Simulation summary

Compound	Space group	System	Functional	Remark	Result
Cl-terminated Si0.5Ge0.5(100)-(2×1) (one Cl per dimer atom)	-	one impact of a neutral 50 eV Ar atom, incident at 75° from the normal, on a line that passes 1.85 Å from Cl 1.9 Å above the top and 1.08 Å from Cl 2.0 Å above the top, slab at 0 K, depths below the host's highest atom, negative above it	r2SCAN molecular dynamics	one trajectory, not a mean	ΔE_pot(t = 180.9 fs) 4.49 eV; ΔE_pot(t = 223.9 fs) 4.25 eV; ΔE_pot(t = 559.9 fs) 2.63 eV
CH2NH adsorbed on Al-terminated NiAl(100)	-	-	rev-vdW-DF2	-	zero-point energy change on adsorption (ΔZPE) 0.06 eV; net atoms-in-molecules (AIM) charge of the adsorbate -1.58 e; ΔΦ upon adsorption (1 adsorbate per 1.0 nm²) -0.35 eV; upper end of the adsorbate's harmonic vibrational spectrum 3312 1/cm
α-quartz germanium oxide	P3121, #152	B_i diffusion, path: the lowest for long-range travel along one line, charge +3	hybrid DFT (HSE06)	depends on the cell's size; not checked against measurements	migration energy 0.59 eV
gold (100) surface, bare before adsorption, with 17.8 × 10¹⁴ Cl atoms/cm² adsorbed	-	removal of one surface atom as AuCl2(g), 1.34 nm² cell	r2SCAN+rVV10	not checked against measurements; a lower structure may exist; a rebuilt layer, which a real surface needn't reach; an upper bound	E_rem, lowest value among the sites found, any ligands sourced from the surface 1.76 eV